Computed values

According to harmonic transition-state theory on r²SCAN+rVV10//rev-vdW-DF2, the reaction MoCpN* → Mo(Cp)* + N* on Mo/N-terminated β-Mo2N(001) (remark: the same calculation in rev-vdW-DF2 missed its lab check on barriers) has a log10 of the forward rate constant in s⁻¹ (200 °C) of 7.2, a log10 of the forward rate constant in s⁻¹ (300 °C) of 8.3, a log10 of the forward rate constant in s⁻¹ (400 °C) of 9.0 and a log10 of the backward rate constant in s⁻¹ (300 °C, per site at unit coverages) of 8.8.

At the r²SCAN+rVV10 level, the reaction N-H* + N-GaMe2* → (N)2GaMe* + CH4 (later ligand exchange; following N-H* + GaMe3 → N-GaMe2* + CH4; the grafted Ga is bonded to one N and one NH2 of the surface) on GaN(10-10) with NH2 on every surface Ga and H on every surface N, one per atom (A = 0.99 nm² per surface cell) (remark: this method missed its lab check on barriers; a lower path may exist) shows an activation barrier of 1.76 eV.